Simulation summary

Formula  Symmetry  Functional  Result
La₄Bi₃Te  I4/mmm  PBEsol  cell volume per atom 34.6 Å³/atom
chalcopyrite BeGeAs₂  -  r²SCAN  κ_lat along the a axis at 300 K from the phonon Boltzmann equation in r2SCAN 46.57 W/m-K; b-axis lattice thermal conductivity at 300 K from the Boltzmann transport equation with r2SCAN 46.57 W/m-K; r2SCAN BTE lattice thermal conductivity along c at 300 K 45.17 W/m-K; r2SCAN BTE mean free path Λ_50 at 50% thermal conductivity accumulation at 300 K 336.5 nm; directionally averaged lattice thermal conductivity κ_l at 300 K for a monoisotopic composition (Peierls–Boltzmann equation, r2SCAN) 48.84 W/m-K; proportion of heat-carrying phonon scattering due to four-phonon interactions in an r2SCAN BTE calculation at 300 K 5.9 %